Calculated properties

With HSE, we obtain for K2AuBi (Cmcm, orthorhombic) a calculated energy gap of 1.45 eV.
With DFT-LDA, we obtain for Ti3N (R-3c, rhombohedral) a V/N of 13.1 Å³ per atom.
With r²SCAN, we obtain for Hf2Ni3Si (P63/mmc, hexagonal) a V/N of 13.7 Å³ per atom.
With r2SCANh, we obtain for Cs2K2TeO5 (P42/mnm, tetragonal) an E_form of -1.59 eV/atom.
With HSE, we obtain for CaBeO2 (P3121, trigonal) an E_form of -2.90 eV/atom.
With r²SCAN, we obtain for V3GaN (Cmcm) a V/N of 11.8 Å³ per atom.
With r²SCAN, we obtain for Ti2Ta2C3 (R-3m) a weighted surface energy of the Wulff shape of 2.22 J/m2, a surface area fraction of the dominant form on the equilibrium crystal shape of 91.7 %, a flatness of the minimum-surface-energy crystal shape of 1, an equilibrium crystal shape (ECS) elongation of 1.06, a sphericity of the Wulff shape of 0.82 and a formation energy of a 5 nm nanoparticle of -0.653 eV/atom.
With r2SCAN+rVV10, we obtain for Al4SbAs3 (P-43m, cubic) an E_form of -0.48 eV/atom.
Calculations on the (021) surface of La3Pd2Cu3 (Cmcm) with r²SCAN yield a surface formation energy of 1.04 J/m2.
With r²SCAN, we obtain for Sc6Sn2O (P-3m1) (remark: the magnetic order is undecided) a highest magnetic moment on any atom of 0.36 μB, a μ0M of 0.32 T, a magnitude of the spin polarisation P at the Fermi energy of 1 % and an energy by which FM order is favored over the best competing order of 4 meV per magnetic atom.
Calculations on NiIr3Si2 (P21/m, monoclinic) with r²SCAN yield a total magnetic moment per atom of 0.00 μ_B/atom.
With r²SCAN, we obtain for the (11-21) surface of NdPt3Al2 (P6/mmm) a surface formation energy of 1.52 J/m2.
Calculations on Ba3Ag4Cd4 (Immm, orthorhombic) with r²SCAN yield a V/N of 29.5 Å³ per atom.
With HSE, we obtain for Sr16HfSn15O48 (I4/m, tetragonal) a total magnetic moment per atom of 0.00 μ_B/atom.
Calculations on BaCuSn3 (I4mm, tetragonal) with r2SCAN+rVV10 yield an E_form of -0.46 eV/atom.
With r²SCAN, we obtain for Nb4AgC2 (Cmcm, orthorhombic) a mass per unit volume of 8.25 g/cc, a cohesive energy of 6.59 eV/atom and a density of states at the Fermi level of 0.403 per eV per atom.
Calculations on a (101)-oriented HfTaSi surface (Fmmm, orthorhombic) with r²SCAN yield an E_vac − EF of 3.74 eV.
With HSE06+D3, we obtain for MgHgB4C16N16 (P-3m1) an E_form of 0.26 eV/atom.
With r²SCAN, we obtain for cubic double perovskite lead scandium tantalate a total magnetic moment per atom of 0.00 μ_B/atom.
Calculations on LaTiO2N (I212121) with r2SCANh yield a total magnetic moment per atom of 0.00 μ_B/atom.
Calculations on a neutral Ca vacancy (V_Ca) in Ca2CdSb2 (Pnma, orthorhombic) (calcium chemical potential at its upper limit) with r²SCAN yield an energy of formation of 2.96 eV.
With r²SCAN, we obtain for Sc6Se2S3 (C2/m, monoclinic) an E_form of -1.80 eV/atom.
Calculations on CaTm2S4 (Pnma, orthorhombic) with HSE (remark: 4f levels left out) yield a calculated min. direct gap of 2.44 eV and a calculated electronic band gap Eg with SOC included of 2.42 eV.
With r²SCAN, we obtain for alpha-magnesium sulfate (nonmagnetic calculation) a mass per unit volume of 3.02 g/cc and a cohesive energy of 4.79 eV/atom. Experiment gives MgSO4 (Cmcm) a density of 2.93 g/cm³. Experiment gives MgSO4 (phase not stated) a cohesive energy of 2708.1 kJ/mol (enthalpy of atomisation at 298 K).